DFT results

Calculations on BaSrSn2N4 (I-4) with mBEEF (remark: doubtful: the cell and its end members may not have kept one structure) yield an E_mix (ref. BaSnN2 and SrSnN2, both I-42d) of 9.192 meV/atom.